Calculated properties

In6AlP7 (space group R3m) was studied in PET-MAD-S 1.6 (machine-learned potential), where its min. optical phonon freq. at Γ (imag. as negative) equals 31.11 cm-1.